Calculated properties

## hexagonal SrHSBr [P63mc]
HSE06 results
remark: without LO-TO splitting
highest Γ-point phonon frequency: 2725 cm⁻¹

## tetragonal Rb2KTcO4 (rubidium potassium technetium oxide) [I-4]
PBEsol results
remark: doubtful
low-frequency dielectric constant: 9.2

## rhombohedral Ba2LaRuO6 (barium lanthanum ruthenium oxide) [R-3], uniaxial [0001] strain of +1%
PBEsol results
remark: not the ground state
magnetization M: 0.30 Bohr magnetons per atom

## IrAg2CuAl4 [P3m1], +0.8% uniaxial strain along [11-20]
r2SCAN results
average transverse strain: -0.266 %

## tetragonal Ca2HgNBi [P4/mmm]
HSE06 results
average volume per atom: 22.4 A^3/atom

## orthorhombic Ni-In-Sn compound Ni2InSn [Cmcm]
PBEsol results
remark: without LO-TO splitting
highest Γ-point phonon frequency: 209 cm⁻¹

## orthorhombic Pd-Ni-Au-In compound PdNiAuIn [Pmmm], -3% (001) biaxial strain
OFR2 results
remark: doubtful
average Fermi velocity: 4.322 10⁵ m/s

## orthorhombic Ag-In-Au compound AgInAu2 [Pmm2]
PBEsol results
E_form: -0.09 eV atom⁻¹